- vasilite (Pd$_{16}$S$_7$): r2SCAN shear modulus 35 GPa, Young's modulus 97 GPa
- CsLaZnTe$_3$ (cesium lanthanum zinc telluride) in Cmcm, orthorhombic: AMSET without the carriers' screening of phonons (r2SCAN's bands fitted to HSE06's, with spin-orbit coupling) mobility of electrons at 300 K by AMSET 16 cm²/(V s), peak power factor with electrons at 300 K by AMSET 3.5 μW/(cm K²), Seebeck coefficient with 10¹⁹ electrons per cm³ at 300 K by AMSET -301 μV/K, peak figure of merit with electrons at 300 K for an assumed lattice 0.10, mobility of electrons at 300 K by AMSET along the second-best axis 9 cm²/(V s), rate at which polar phonons scatter electrons in the pure crystal at 300 K 187.8 per ps
- BaSn$_5$ intermetallic in P6/mmm, hexagonal: PBEsol logarithmic mean energy of the phonons that couple 6.9 meV, London penetration depth without defects 41 nm, coherence length without defects 239 nm, spread of the superconducting gap over the Fermi surface 40 %, product of λ and the phonons' mean square energy 62 meV²
- Sc$_6$Ru$_5$Ag intermetallic in P$\bar{3}$m1, trigonal: r2SCAN density 7.30 g/cm³, energy above competing phases 12 meV/atom, cohesive energy 5.43 eV/atom, states at Fermi level 0.50 per eV per atom
- Mn4GaAl5 in C2/m: r2SCAN formation energy -0.21 eV per atom
- ZrGe2O6 in Pbcn: r2SCAN with independent particles and HSE06's gap Abbe number 45.4, spread of the onset of absorption between polarisations 0.55 eV, electronic permittivity by independent particles 4.09, limiting solar efficiency of a film 500 nm thick 0.0 %, absorption coefficient at 589 nm 0.00 per μm
- InGeS$_3$ in R$\bar{3}$, rhombohedral: HSE06 theoretical least direct gap 2.79 eV, theoretical band gap with spin-orbit coupling 2.24 eV, density 3.77 g/cm³, energy above competing phases 17 meV/atom
- ScZr$_2$Sb (scandium zirconium antimonide) in Cmcm, orthorhombic: Eliashberg theory (on r2SCAN's linear response, with PBEsol's spin-orbit correction) product of λ and the phonons' mean square energy in r2SCAN, with any correction for spin-orbit coupling 128 meV², logarithmic mean energy of the phonons that couple 15.3 meV
- HgIn4P4S in R3m: r2SCAN, harmonic lowest optical phonon at Γ (negative if imaginary) by r2SCAN 23 cm⁻¹, highest phonon at Γ without the LO shift by r2SCAN 337 cm⁻¹, lowest phonon among the waves that double the cell (negative if imaginary) by r2SCAN 17 cm⁻¹, most imaginary phonon (negative, or 0 if there is none) by r2SCAN 0 cm⁻¹, top of the phonon spectrum by r2SCAN 338 cm⁻¹, mean phonon frequency by r2SCAN 193 cm⁻¹
- Ag2ZnSiTe4 in I-42m: Boltzmann equation in r2SCAN+rVV10 share of the lattice thermal conductivity that is tunnelling between modes at 300 K by the Boltzmann equation in r2SCAN 8.65 %, ratio of the best direction's lattice thermal conductivity to the worst's at 300 K by the Boltzmann equation in r2SCAN 1.51, lattice thermal conductivity in its worst direction at 300 K by the Boltzmann equation in r2SCAN 0.92 W/(m K), mean width of the phonons, as a share of their frequency, at 300 K by the Boltzmann equation in r2SCAN 4.07 %, mean lattice thermal conductivity at 300 K by the Boltzmann equation in r2SCAN 1.24 W/(m K)
- MgCd4Se5 in I-4: r2SCAN+rVV10 formation energy -0.87 eV per atom
- double perovskite Gd$_2$ZnTiO$_6$: r2SCAN density 7.47 g/cm³, energy above competing phases 18 meV/atom, cohesive energy 6.37 eV/atom